1. cubic Ge3Si5 (P-43m, No. 215): SevenNet-0 (machine-learned potential) Voigt–Reuss–Hill shear modulus 35.93 GPa, Young's modulus (Voigt–Reuss–Hill average) 93.51 GPa, elastic stiffness constant C11 119.9 GPa, elastic stiffness constant C12 57.69 GPa, elastic stiffness constant C44 39.57 GPa, Voigt-Reuss-Hill Poisson ratio ν_VRH 0.301
2. hexagonal AlMg (P-6m2, No. 187): DFT (PBE) Voigt–Reuss–Hill shear modulus 21.57 GPa, Young's modulus (Voigt–Reuss–Hill average) 56.85 GPa, energy relative to the CuPt-type phase 15.64 meV atom⁻¹, Voigt-Reuss-Hill Poisson ratio ν_VRH 0.318, longitudinal sound speed in the polycrystalline material 6.067 km/s, polycrystalline shear wave velocity 3.136 km/s
3. InSc4N5 (R-3m): PET-OMat-S (machine-learned potential) Voigt–Reuss–Hill shear modulus 124.4 GPa, Young's modulus (Voigt–Reuss–Hill average) 305.3 GPa, elastic stiffness constant C11 376.7 GPa, elastic stiffness constant C12 100.3 GPa, elastic stiffness constant C13 88.23 GPa, elastic stiffness constant C33 372.0 GPa
4. cubic BaO3Ta (Pm-3m, No. 221): DFT (PBEsol) Voigt–Reuss–Hill shear modulus 100.5 GPa, Young's modulus (Voigt–Reuss–Hill average) 257.4 GPa, elastic stiffness constant C11 386.2 GPa, elastic stiffness constant C12 99.89 GPa, elastic stiffness constant C44 79.09 GPa, Voigt-Reuss-Hill Poisson ratio ν_VRH 0.280
5. AuAgCd2 (Pmm2): MACE-MPA-0 (machine-learned potential) Voigt–Reuss–Hill shear modulus 18.97 GPa, Young's modulus (Voigt–Reuss–Hill average) 52.32 GPa, Voigt-Reuss-Hill Poisson ratio ν_VRH 0.379, longitudinal sound speed in the polycrystalline material 2.934 km/s, polycrystalline shear wave velocity 1.296 km/s, Debye temperature from elastic constants 161.9 K
6. Mn6ZnGaC2 (P4/mmm): MACE-MPA-0 (machine-learned potential) Voigt–Reuss–Hill shear modulus 85.99 GPa, Young's modulus (Voigt–Reuss–Hill average) 218.2 GPa, elastic stiffness constant C11 275.0 GPa, elastic stiffness constant C12 98.59 GPa, elastic stiffness constant C13 97.63 GPa, elastic stiffness constant C33 275.7 GPa
7. tetragonal Co2IrPdSi8 (P4/mmm, No. 123): MACE-MPA-0 (machine-learned potential) Voigt–Reuss–Hill shear modulus 37.63 GPa, Young's modulus (Voigt–Reuss–Hill average) 104.7 GPa, elastic stiffness constant C11 226.7 GPa, elastic stiffness constant C12 106.2 GPa, elastic stiffness constant C13 147.2 GPa, elastic stiffness constant C33 198.1 GPa
8. tetragonal zirconium silicon sulfide (P4/nmm, No. 129): DFT-LDA Voigt–Reuss–Hill shear modulus 104.3 GPa, Young's modulus (Voigt–Reuss–Hill average) 254.0 GPa, elastic stiffness constant C11 288.0 GPa, elastic stiffness constant C12 85.48 GPa, elastic stiffness constant C13 86.02 GPa, elastic stiffness constant C33 258.2 GPa